{"compound": "La2Pt4InPb3", "space_group": "#115", "method": "TASK", "density of states within about 0.2 eV of the Fermi level [states/eV per atom]": 0.457}
{"compound": "cubic inverse perovskite Ca3GeO", "system": "P = 3 GPa", "method": "DFT-PBEsol", "reflectance at 589 nm [%]": 37.27, "refractive index at 589 nm": 3.289, "extinction coefficient at 589 nm": 1.606, "refractive index at 193 nm": 1.141, "extinction coefficient at 193 nm": 1.415}